Calculated properties

compound, symmetry, theory, lattice constant a [Å], measured
spinel CdCr2S4, Fd-3m, BEEF-vdW, 10.381, a = 10.21 Å (spinel)